When PbO2 in Pnma is calculated with DFT (r2SCAN), the R at λ = 450 nm is 23 %, the R at λ = 550 nm is 22 %, the R at λ = 633 nm is 22 % and the R at λ = 650 nm is 23 %.
When Mn2CoGaC in P4/mmm is calculated with DFT (r2SCAN), the R at λ = 450 nm is 40 %, the R at λ = 550 nm is 37 %, the R at λ = 633 nm is 45 % and the R at λ = 650 nm is 46 %.
We ran DFT (r2SCAN) on NbIrP in P-62m and found that its R at λ = 450 nm is 48 %, its R at λ = 550 nm is 50 %, its R at λ = 633 nm is 56 % and its R at λ = 650 nm is 55 %.
We ran DFT (r2SCAN) on HfNb3B4 in Pmm2 and found that its R at λ = 450 nm is 45 %, its R at λ = 550 nm is 48 %, its R at λ = 633 nm is 51 % and its R at λ = 650 nm is 52 %.
We ran DFT (r2SCAN) on Li3Ni4Ge4 in I-43m and found that its R at λ = 450 nm is 54 %, its R at λ = 550 nm is 53 %, its R at λ = 633 nm is 43 % and its R at λ = 650 nm is 44 %.
When La3MgRh8 in R3m is calculated with DFT (r2SCAN), the R at λ = 450 nm is 52 %, the R at λ = 550 nm is 57 %, the R at λ = 633 nm is 63 % and the R at λ = 650 nm is 63 %.
When BaSrAu2Bi2 in P-3m1 is calculated with r2SCAN+rVV10, the R at λ = 450 nm is 50 %, the R at λ = 550 nm is 56 %, the R at λ = 633 nm is 50 % and the R at λ = 650 nm is 50 %.
We ran DFT (r2SCAN) on V6CP2 in C2/m and found that its R at λ = 450 nm is 54 %, its R at λ = 550 nm is 56 %, its R at λ = 633 nm is 58 % and its R at λ = 650 nm is 58 %.